Compound  Space group  Method  Result
LiAgBr2  P-4m2  r2SCAN+rVV10  theoretical band gap 2.8 eV
ScZn4Al  C2/m  r²SCAN  unscreened plasma energy of free electrons 5.91 eV; least unscreened plasma energy over polarisations 5.32 eV; lowest plasmon 13.93 eV; plasmonic quality −ε1/ε2 at 633 nm 0.13; sunlight absorbed by an opaque piece 36 %; daylight through a 10 nm film 18 %